## ScF3(100) (5-fold-coordinated site), reaction Sc(acac)2* + F* → Sc vacancy + ScF(acac)2(g) at a top Sc atom (originally bonded to 5 F), surface area of 1.62 nm² per cell
HSE06-D3(BJ)//r²SCAN+rVV10 results
remark: not checked against measurements; a state may be metastable; crowded by its periodic images; the vacancy's form may be peculiar to r2SCAN+rVV10
desorption energy of the etching product: 4.99 eV

## (100)-oriented δ-ZnCl2 surface, reaction Zn(NMe2)2* → Zn vacancy + Zn(NMe2)2(g) at a top Zn atom (originally bonded to 4 Cl), surface area of 1.82 nm² per cell
r²SCAN+rVV10 results
remark: not checked against measurements
desorption energy of the etching product: 3.64 eV

## clean In2O3(111), bixbyite (D5_3) structure, reaction In(CH3COO)3* + 3 H* (on O) → In vacancy holding 3 H + In(CH3COO)3(g) at a top In atom (originally bonded to 5 O), surface area of 1.78 nm² per cell
HSE06-D3(BJ)//r²SCAN+rVV10 results
remark: not checked against measurements; a state may be metastable
desorption energy of the etching product: 3.93 eV

## β-ZrF4(100) plus one ZrF4 formula unit, reaction Zr(NMe2)* + 3 F* → ZrF3(NMe2)(g) at the added Zr atom (originally bonded to 6 F), surface area of 1.54 nm² per cell
HSE06-D3(BJ)//r²SCAN+rVV10 results
remark: not checked against measurements
desorption energy of the etching product: 2.01 eV

## amorphous HfF4 model, reaction Hf(hfac)* + 3 F* → Hf vacancy + HfF3(hfac)(g) at a top Hf atom (originally bonded to 6 F), surface area of 1.39 nm² per cell
rev-vdW-DF2//r²SCAN+rVV10 results
remark: not checked against measurements; one site of one small amorphous model
desorption energy of the etching product: 2.68 eV

## SrF2(111), reaction Sr* + 2 F* → Sr vacancy + SrF2(g) at a top Sr atom (originally bonded to 7 F), surface area of 1.29 nm² per cell
ωB97M-V//r²SCAN+rVV10 results
remark: not checked against measurements
desorption energy of the etching product: 6.88 eV

## fluorinated α-Al2O3(0001), θ(F) = 10.2 nm⁻², reaction Al(HCOO)* + 2 F* → Al vacancy + AlF2(HCOO)(g) at a top Al atom (originally bonded to 3 F and 3 O), after surface restructuring, in a cell of 1.37 nm²
HSE06-D3(BJ)//r²SCAN+rVV10 results
remark: not checked against measurements; the starting site has a lower form; the surface has many rebuilt forms, and lower ones may exist
desorption energy of the etching product: 5.07 eV

## fluorinated wurtzite ZnO(10-10), with 11.9 F per nm², reaction ZnCl* + F* → Zn vacancy + ZnFCl(g) at a top Zn atom (originally bonded to 4 F and 1 O), 1.34 nm² cell
HSE06-D3(BJ)//r²SCAN+rVV10 results
remark: not checked against measurements; the surface is metastable, as it has a lower form
desorption energy of the etching product: 2.56 eV

## Y2O3(111) (bixbyite, Ia-3, fluorinated surface, 3.1 F/nm²), reaction Y(CH3)2* + F* → Y vacancy + YF(CH3)2(g) at a top Y atom (originally bonded to 3 O and 3 F), surface area of 1.94 nm² per cell
HSE06-D3(BJ)//r²SCAN+rVV10 results
remark: not checked against measurements; a state may be metastable
desorption energy of the etching product: 8.03 eV

## fluorinated anatase TiO2(101) at an F density of 10.3 per nm², reaction Ti(CH3)3* + F* → Ti vacancy + TiF(CH3)3(g) at a top Ti atom (originally bonded to 4 O and 2 F), surface area of 1.16 nm² per cell
rev-vdW-DF2//r²SCAN+rVV10 results
remark: not checked against measurements; a state may be metastable
desorption energy of the etching product: 1.46 eV

## amorphous GaF3, reaction Ga(CH3)* + 2 F* → Ga vacancy + GaF2(CH3)(g) at a top Ga atom (originally bonded to 5 F), 1.39 nm² cell
HSE06-D3(BJ)//r²SCAN+rVV10 results
remark: not checked against measurements; one site of one small amorphous model
desorption energy of the etching product: 2.95 eV

## CuCl2(001), reaction CuI2* → Cu vacancy + CuI2(g) at a top Cu atom (originally bonded to 4 Cl), 1.67 nm² cell
rev-vdW-DF2//r²SCAN+rVV10 results
remark: not checked against measurements; a lower magnetic state may exist; its electronic state is in doubt
desorption energy of the etching product: 3.68 eV